DFT results

Compound; Case; Functional; Remark; Transition level above valence band of 4H-SiC (+2/0) [eV]; Transition level below conduction band of 4H-SiC (+2/0) [eV]; Transition level above valence band of amorphous SiO2 (+2/0) [eV]; Transition level below conduction band of amorphous SiO2 (+2/0) [eV]
C on Si's site near the interface of SiO2 on the polar faces of 4H-SiC; 1.3 Å into the amorphous SiO2 from interface 2, the C face, (000-1), of 4H-SiC against SiO2, at a site bonded to 4 O; HSE06 hybrid DFT; "one site in one model; this method missed its lab check"; 0.00; 3.13; 2.30; 5.17